La2Ga3Ge2 [C2/m]
functional: r2SCAN
⟨V_Bader⟩(La): 23.5 Å^3
⟨V_Bader⟩(Ga): 20.2 Å^3
⟨V_Bader⟩(Ge): 26.6 Å^3

Hg₂Ta₂O₇ pyrochlore
functional: r2SCAN
⟨V_Bader⟩(Hg): 18.5 Å^3
⟨V_Bader⟩(Ta): 8.8 Å^3
⟨V_Bader⟩(O): 12.8 Å^3

C₁₂H₁₀Cu₃I₃N₆ [P1̄]
functional: r2SCAN+rVV10
⟨V_Bader⟩(Cu): 15.7 Å^3
⟨V_Bader⟩(C): 9.4 Å^3
⟨V_Bader⟩(N): 12.9 Å^3
⟨V_Bader⟩(H): 6.0 Å^3
⟨V_Bader⟩(I): 45.4 Å^3

AcGaO₃ [Pm3̄m]
functional: r2SCAN
⟨V_Bader⟩(Ga): 6.5 Å^3
⟨V_Bader⟩(Ac): 19.6 Å^3
⟨V_Bader⟩(O): 11.7 Å^3

WMo2NiB3 [Cmcm]
functional: r2SCAN
⟨V_Bader⟩(W): 12.7 Å^3
⟨V_Bader⟩(Mo): 12.4 Å^3
⟨V_Bader⟩(Ni): 10.1 Å^3
⟨V_Bader⟩(B): 8.0 Å^3

Mg3Ga2 [Immm]
functional: r2SCAN
⟨V_Bader⟩(Mg): 7.8 Å^3
⟨V_Bader⟩(Ga): 38.4 Å^3

CuAu₅ [Cmmm]
functional: r2SCAN
⟨V_Bader⟩(Cu): 11.4 Å^3
⟨V_Bader⟩(Au): 17.7 Å^3

C6H18Cl3InO3S3 [P-1]
functional: r2SCAN+rVV10
⟨V_Bader⟩(In): 12.7 Å^3
⟨V_Bader⟩(H): 6.1 Å^3
⟨V_Bader⟩(C): 11.0 Å^3
⟨V_Bader⟩(O): 15.7 Å^3
⟨V_Bader⟩(S): 16.2 Å^3
⟨V_Bader⟩(Cl): 32.9 Å^3

Rb₂LiCoBr₆ [P3̄m1]
functional: r2SCAN+U+rVV10
⟨V_Bader⟩(Rb): 28.8 Å^3
⟨V_Bader⟩(Li): 3.6 Å^3
⟨V_Bader⟩(Co): 10.5 Å^3
⟨V_Bader⟩(Br): 36.1 Å^3

SrIr2SnSb [P4/nmm]
functional: r2SCAN
⟨V_Bader⟩(Sr): 18.1 Å^3
⟨V_Bader⟩(Ir): 25.2 Å^3
⟨V_Bader⟩(Sn): 19.6 Å^3
⟨V_Bader⟩(Sb): 21.5 Å^3

TmNbO₄ [C2/c]
functional: r2SCAN
⟨V_Bader⟩(Tm): 11.6 Å^3
⟨V_Bader⟩(Nb): 9.5 Å^3
⟨V_Bader⟩(O): 12.5 Å^3

NiRh₃ [P4/mmm]
functional: r2SCAN
⟨V_Bader⟩(Ni): 10.6 Å^3
⟨V_Bader⟩(Rh): 13.9 Å^3

CaFeCoSi2 [I-4m2]
functional: r2SCAN
⟨V_Bader⟩(Ca): 12.4 Å^3
⟨V_Bader⟩(Fe): 14.0 Å^3
⟨V_Bader⟩(Co): 14.7 Å^3
⟨V_Bader⟩(Si): 17.3 Å^3

La₂CoNiSn₄ [Amm2]
functional: r2SCAN
⟨V_Bader⟩(La): 23.9 Å^3
⟨V_Bader⟩(Co): 16.8 Å^3
⟨V_Bader⟩(Ni): 16.7 Å^3
⟨V_Bader⟩(Sn): 27.2 Å^3

Mg₄CuAg₂ [R3̄m]
functional: r2SCAN
⟨V_Bader⟩(Mg): 7.3 Å^3
⟨V_Bader⟩(Cu): 24.3 Å^3
⟨V_Bader⟩(Ag): 39.6 Å^3

SrB₄Se₇ [Pmn2₁]
functional: r2SCAN
⟨V_Bader⟩(Sr): 20.4 Å^3
⟨V_Bader⟩(B): 6.9 Å^3
⟨V_Bader⟩(Se): 26.3 Å^3